## amorphous Ga-Zn oxide (Ga:Zn = 2:1), O atom (bonded to 3 Ga at 1.89 to 2.00 Å), defect-free, quenched sample 7
LAK on r²SCAN geometries results
remark: such values missed their lab check; a learned potential made the glass
NQCC C_Q for ¹⁷O: 5.39 MHz

## amorphous In-Ga-O with In:Ga = 1:5, O atom (bonded to 3 Ga; 3.18 Å from the defect) at an O vacancy (charge +2; the missing O was bonded to 3 Ga; nearest metals Ga at 1.6 Å, Ga at 2.4 Å, Ga at 3.1 Å, In at 3.3 Å and Ga at 3.6 Å)
HSE06 on r²SCAN geometries results
remark: such values missed their lab check; a learned potential made the glass; includes a lasting rearrangement of the glass
NQCC C_Q for ¹⁷O: 5.75 MHz

## a-In–Ga–Zn–O with cation ratio In:Ga:Zn = 2:3:1, O atom (bonded to 1 In and 2 Ga at 1.86 to 2.16 Å), defect-free, quenched sample 7
LAK on r²SCAN geometries results
remark: such values missed their lab check; a learned potential made the glass
NQCC C_Q for ¹⁷O: 5.14 MHz

## a-In–Ga–Zn–O with cation ratio In:Ga:Zn = 3:2:1, O atom (bonded to 1 In, 1 Ga and 2 Zn at 1.90 to 2.24 Å), defect-free, quenched sample 4
r²SCAN with semicore states results
remark: such values missed their lab check; a learned potential made the glass
NQCC C_Q for ¹⁷O: 2.48 MHz

## amorphous InGaZnO4, O atom (of a hydroxyl; neighbours In at 2.05 Å (which has 6 O), In at 2.12 Å (6 O); H at 0.978 Å; 0.98 Å from the defect) at interstitial H (charge +1; as a hydroxyl; nearest metals Ga at 2.3 Å, In at 2.5 Å, Zn at 2.5 Å, In at 2.8 Å and In at 3.4 Å)
r2SCAN results
remark: such values missed their lab check; a learned potential made the glass; includes a lasting rearrangement of the glass; the sign means little, as η is near 1
NQCC C_Q for ¹⁷O: 6.87 MHz
ηQ: 0.88

## amorphous In-Ga-Zn oxide (In:Ga:Zn = 1:4:1), O atom (bonded to 2 Ga and 2 Zn; 2.55 Å from the defect) at an O vacancy with one H 2.5 Å away (charge +1; as H on metal; the missing O was bonded to 3 Ga; the metals nearest to the vacant site are Ga at 1.8 Å, Ga at 2.2 Å, Ga at 2.3 Å, Zn at 2.8 Å and Ga at 3.1 Å)
LAK on r²SCAN geometries results
remark: such values missed their lab check; a learned potential made the glass
NQCC C_Q for ¹⁷O: -2.19 MHz

## amorphous In-Ga-O with In:Ga = 1:2, O atom (bonded to 2 In and 1 Ga at 1.86 to 2.10 Å), defect-free, quenched sample 3
LAK on r²SCAN geometries results
remark: such values missed their lab check; a learned potential made the glass
NQCC C_Q for ¹⁷O: 5.75 MHz